Calculated properties

rhombohedral InGa₃Al₄P₈ (indium gallium aluminum phosphide) (#160); DFT (PBEsol) (remark: doubtful); c-axis lattice thermal conductivity at 300 K: 16.34 W m⁻¹ K⁻¹
CsRbH2 (R3m); r2SCAN meta-GGA; static ε_r: 7.5
tetragonal Al-Y compound Al₅Y (#123); HSE06 hybrid DFT; mean atomic volume: 19.2 Å^3/atom
MoAs (P-6m2); vdW-DF-cx; mean atomic volume: 16.3 Å^3/atom
triclinic Ag₂Ga₂Mg₂S₃Se₃ (#1); r2SCAN meta-GGA; mean atomic volume: 23.6 Å^3/atom
cubic Nb-Ir-Ni-Al compound NbIrNiAl (#216); MN15-L; density of states within about 0.2 eV of the Fermi energy: 1.088 states/eV per atom; mean Fermi speed: 2.087 10⁵ m/s
cubic Ni-Ag compound Ni₇Ag (#225); OFR2; density of states within about 0.2 eV of the Fermi energy: 1.348 states/eV per atom; degree of spin polarisation around E_F: -76.19 %; highest spin magnetic moment among all atomic sites: 0.642 Bohr magnetons
Lu2Rh2Sb (Immm); DFT-LDA; calculated band-gap energy: 0.00 eV
rhombohedral NaYIn₂Br₆ (sodium yttrium indium bromide) (#146), shear strain of +5.4% between the [0001] and [112̄0] directions; DFT-LDA; strain-induced change in total energy: 1.738 meV per atom; τ_shear: 0.330 GPa
monoclinic BiSbSe₂Te (#11), P = 2 GPa; r²SCAN+D3(BJ); unit-cell parameter a: 7.160 angstrom; b lattice parameter: 4.127 angstrom; lattice constant c: 9.922 angstrom; ρ_calc: 7.187 g/cm³; average nearest-neighbor distance ⟨d_NN⟩: 2.817 angstrom; shortest Sb–neighbor distance in the first coordination shell: 2.670 angstrom
orthorhombic Sc₂In₃N₅ (scandium indium nitride) (#44); vdW-DF-cx; calculated band-gap energy: 1.09 eV
hcp aluminium (#194), under uniaxial strain of -0.8% in the [0001] direction; EAM (force field) (remark: without LO-TO splitting); top zone-centre optical mode: 296 cm⁻¹
orthorhombic Sc-Mg compound Sc₂Mg (#63); SOGGA; mean atomic volume: 23.0 Å^3/atom
tetragonal Ti-Mn-Fe compound Ti₃MnFe₂ (#123), P = 4 GPa; WC; density of states within about 0.2 eV of the Fermi energy: 0.574 states/eV per atom; degree of spin polarisation around E_F: -35.36 %; highest spin magnetic moment among all atomic sites: 0.529 Bohr magnetons
tetragonal Fr₂RhF₅ (francium rhodium fluoride) (#123), biaxial ε_∥ = -1%, (001) plane; DFT-LDA; density of states within about 0.2 eV of the Fermi energy: 0.823 states/eV per atom; degree of spin polarisation around E_F: -35.25 %; highest spin magnetic moment among all atomic sites: 0.231 Bohr magnetons
tetragonal Ca₂ClO₃Sc (#129); LMBJ; electron band mass: 0.99 m_0